Calculated properties

According to r2SCAN, Ga substituting for Al in Zr3AlC2 MAX phase (P63/mmc) (1 in 6) has a substitution energy E_sub of -0.31 eV.